DFT results

Cr2Ir (space group Cmcm), +3.38% shear strain between [100] and [010] | DFT (PBEsol) | electronic density of states near the Fermi level (within about 0.2 eV) 1.189 states/eV per atom | strain energy 6.738 meV/atom | σ_shear 5.248 GPa
hexagonal MoRu₂Ni intermetallic (space group #187), at 4.5 GPa | r2SCAN meta-GGA | electronic density of states near the Fermi level (within about 0.2 eV) 1.238 states/eV per atom | mean magnitude of the group velocity on the Fermi surface 3.275 10⁵ m/s | free-carrier plasma energy averaged over all directions 6.134 eV | unscreened plasma energy in the basal plane 6.432 eV | c-axis unscreened plasma energy 5.489 eV | orientation-averaged ρλ product 5.718 10⁻¹⁶ Ω m²
rhombohedral YPdAg₄ intermetallic (space group #160) | LDA (VWN) | electronic density of states near the Fermi level (within about 0.2 eV) 0.540 states/eV per atom
orthorhombic Ti₂CuAl₃ intermetallic (space group #65) | HISS | electronic density of states near the Fermi level (within about 0.2 eV) 0.258 states/eV per atom
rhombohedral ordered Ta₀.₂Nb₀.₈ (space group #166), on the lattice of TaMo4 | OFR2 | electronic density of states near the Fermi level (within about 0.2 eV) 1.276 states/eV per atom
Sn3Ge2C (space group I-4m2) | HSE12s | electronic density of states near the Fermi level (within about 0.2 eV) 0.053 states/eV per atom
tetragonal CaMg₂Cu₂ intermetallic (space group #139) | DFT-LDA | electronic density of states near the Fermi level (within about 0.2 eV) 0.484 states/eV per atom
tetragonal iron(II) sulfide (space group #129) | HISS | electronic density of states near the Fermi level (within about 0.2 eV) 0.297 states/eV per atom | mean magnitude of the group velocity on the Fermi surface 4.816 10⁵ m/s
rhombohedral strontium copper germanide Sr₂Cu₃Ge (space group #166), on the lattice of Sr2Pd3Ge | HSE06 hybrid DFT | electronic density of states near the Fermi level (within about 0.2 eV) 0.385 states/eV per atom
rhombohedral Lu₂CoNi₃ intermetallic (space group #166) | DFT-LDA | electronic density of states near the Fermi level (within about 0.2 eV) 1.072 states/eV per atom | spin polarization P close to the Fermi level -23.70 % | largest on-site spin moment 0.401 Bohr magnetons
Sn3Si7 (space group I-4m2), -1% biaxial strain in the (001) plane | DFT (PBEsol) | electronic density of states near the Fermi level (within about 0.2 eV) 0.170 states/eV per atom | strain energy 1.799 meV/atom | average in-plane normal stress (+ tensile, − compressive) -1.104 GPa
HfTiB4 (space group P6/mmm) | mBEEF | electronic density of states near the Fermi level (within about 0.2 eV) 0.130 states/eV per atom
NiAs-type SnCu (space group P63/mmc), +1% biaxial strain in the (0001) plane | DFT (PBEsol) | electronic density of states near the Fermi level (within about 0.2 eV) 0.330 states/eV per atom | mean magnitude of the group velocity on the Fermi surface 11.64 10⁵ m/s | strain energy 2.148 meV/atom | average in-plane normal stress (+ tensile, − compressive) 1.754 GPa
hexagonal zirconium nickel phosphide ZrNiP (space group #187) | DFT (PBEsol) | electronic density of states near the Fermi level (within about 0.2 eV) 0.606 states/eV per atom | mean magnitude of the group velocity on the Fermi surface 3.916 10⁵ m/s | polycrystalline shear modulus in the Voigt-Reuss-Hill approximation 105.7 GPa | Hill Young's modulus E_H 267.4 GPa | stiffness matrix element C11 367.0 GPa | stiffness matrix element C12 153.8 GPa
tetragonal WIr₂In intermetallic (space group #123) | OFR2 | electronic density of states near the Fermi level (within about 0.2 eV) 0.439 states/eV per atom | mean magnitude of the group velocity on the Fermi surface 6.949 10⁵ m/s
trigonal ordered PtSe₁.₅Te₀.₅ (space group #156), +1% uniaxial strain along [1-100] | HISS | electronic density of states near the Fermi level (within about 0.2 eV) 0.134 states/eV per atom
orthorhombic Zr₄C₃N (space group #65) | HSE03+SOC | electronic density of states near the Fermi level (within about 0.2 eV) 0.155 states/eV per atom
rhombohedral ordered YTe₀.₅S₀.₅ (space group #160) | TM (remark: doubtful: the average over energy may be far from the value at the Fermi level itself, and can even change the other way) | electronic density of states near the Fermi level (within about 0.2 eV) 0.186 states/eV per atom
rhombohedral La₂Rh₃Al intermetallic (space group #166) | LAK | electronic density of states near the Fermi level (within about 0.2 eV) 0.362 states/eV per atom
tetragonal HfTiPdCu intermetallic (space group #99) | DFT (PBEsol) | electronic density of states near the Fermi level (within about 0.2 eV) 0.546 states/eV per atom | mean magnitude of the group velocity on the Fermi surface 3.762 10⁵ m/s | polycrystalline shear modulus in the Voigt-Reuss-Hill approximation 66.20 GPa | Hill Young's modulus E_H 173.4 GPa | stiffness matrix element C11 201.7 GPa | stiffness matrix element C12 125.2 GPa
tetragonal BaLa₂Au intermetallic (space group #99) | WC | electronic density of states near the Fermi level (within about 0.2 eV) 1.178 states/eV per atom | mean magnitude of the group velocity on the Fermi surface 3.033 10⁵ m/s
tetragonal WNb₆Pd intermetallic (space group #139) | AM05 | electronic density of states near the Fermi level (within about 0.2 eV) 0.756 states/eV per atom
trigonal Zr₆C₂B (space group #162), on the lattice of Zr6C2N | optB88-vdW | electronic density of states near the Fermi level (within about 0.2 eV) 0.857 states/eV per atom
V2NAs (space group P63/mmc) | HSE06 hybrid DFT | electronic density of states near the Fermi level (within about 0.2 eV) 0.573 states/eV per atom